Calculated properties

When In3Ti2SnO6 (space group C2/m) is calculated with HSE06 (remark: doubtful: the cell isn't fully relaxed), the calculated electronic band gap is 0.00 eV.
We ran r2SCAN on the KVSe2(11-20) surface (space group P6_3/mmc) (3.5 Å thick layer) and found that its maximum local spin moment is 1.845 Bohr magnetons.
When TaVWSi6 (space group Fmm2) is calculated with HSE06, the density of states within about 0.2 eV of the Fermi energy is 0.242 states/eV per atom.
We ran PET-OMat-S (machine-learned potential) on FeAu4 (space group I4/mmm) and found that its bulk modulus B is 134 GPa.
We ran vdW-DF2 on Nb8Ir (space group I4/mmm) and found that its density of states within about 0.2 eV of the Fermi energy is 0.791 states/eV per atom.
When the W2Mo8Cr(100) surface (space group C2/m) (22.9 Å thick layer) is calculated with r2SCAN+rVV10, the density of states within about 0.2 eV of the Fermi energy is 0.653 states/eV per atom.
When the (10-10) surface of AgAlSe2 (silver aluminium selenide) (space group R-3m) (6.4 Å thick layer) is calculated with WC, the electron affinity (EA) is 4.63 eV.
We ran OFR2 on CSnPb2 (space group Pmn2_1) (remark: doubtful: it includes the strain energy of another functional's geometry) and found that its E_form is 0.73 eV/atom.
We ran OFR2 on AcIrH6 (space group R-3m) and found that its calculated widest band gap in the vicinity of the Fermi level is 3.175 eV and its calculated ε(lowest unoccupied) − ε(highest occupied) is 3.175 eV.
We ran HSE06 on a neutral nitrogen monovacancy (site 1 of 2) in Sc2N (space group R-3m) (calculated in a cell of 24 atoms) and found that its density of states within about 0.4 eV of the Fermi energy is 0.655 states/eV per atom.
We ran HSE03 on a neutral rubidium monovacancy in Rb2KPdF6 (space group I4/m) (calculated in a cell of 30 atoms) and found that its density of states within about 0.4 eV of the Fermi energy is 0.290 states/eV per atom.
We ran AM05 on a lithium substitutional on zinc (next to 1 S and 3 Se) in ordered Mg0.5Zn0.5S0.5Se0.5 (space group Cm) (1 in every 8 substituted) (remark: doubtful: it includes the strain energy of another functional's geometry) and found that its ΔE_sub is 0.52 eV.
We ran r2SCAN on O substituting for F (6-fold site) in Rb2PdF5 (space group P4/mmm) (1 in 20) and found that its unit-cell edge length a is 6.082 Å, its c-axis length is 4.140 Å, its mean dopant-site bond length (CN = 2) is 1.974 Å and its change in average atomic volume is -0.209 %.
When a silicon substitutional on aluminum (14-fold site) in FeAl2 (space group Fd-3m) (1 in every 16 substituted) is calculated with PBEsol (remark: doubtful: the cells may be in different spin or electronic states, so their differences needn't come from the stated change), the density of states within about 0.4 eV of the Fermi energy is 0.623 states/eV per atom and the total magnetic moment per cell is 0.249 Bohr magnetons.
We ran r2SCAN on a lead substitutional on indium (site 1 of 2) in Pd12In3Sn (space group P4/mmm) (1 in every 6 substituted) and found that its unit-cell edge length a is 4.012 Å, its c-axis length is 16.01 Å, its mean dopant-site bond length (CN = 12) is 2.856 Å and its change in average atomic volume is 0.681 %.
When Ir2Cu3Al5 (space group C2/m) is calculated with r2SCAN, the density of states within about 0.4 eV of the Fermi energy is 0.290 states/eV per atom.
When Pt2Ag (space group P21/m) is calculated with r2SCAN, the unit-cell edge length a is 8.123 Å, the lattice parameter b is 2.782 Å, the c-axis length is 8.389 Å, the density ρ is 17.45 g/cc, the mean distance to the closest neighbouring atom is 2.758 Å and the β angle of the conventional unit cell is 90.61 deg.
We ran HSE06 on the Mg2CdS2Se(010) surface (space group Cmc2_1) (7.1 Å thick layer) and found that its ionization potential (IP) is 6.84 eV.
When FeCo5Ni6 (space group Immm) is calculated with r2SCAN, the average volume per atom is 10.7 Å³/atom.
When Ti2Ag (space group I4/mmm) is calculated with HSE06, the density of states within about 0.4 eV of the Fermi energy is 0.438 states/eV per atom.
When the Y4C2Te(11-20) surface (space group R-3m) (3.7 Å thick layer) is calculated with r2SCAN, the density of states within about 0.2 eV of the Fermi energy is 0.479 states/eV per atom.
We ran r2SCAN+D3(BJ) on the TaPt2(001) surface (space group Pnma) (12.8 Å thick layer) and found that its electron work function is 4.14 eV.
When the ScAg2Zn(110) surface (space group Cmcm) (10.2 Å thick layer) is calculated with SG4, the density of states within about 0.2 eV of the Fermi energy is 0.490 states/eV per atom.
When the RuNi5(010) surface (space group Pmmn) (3.7 Å thick layer) is calculated with r2SCAN, the density of states within about 0.2 eV of the Fermi energy is 0.974 states/eV per atom, the spin polarization near the Fermi level is -59.14 % and the maximum local spin moment is 1.574 Bohr magnetons.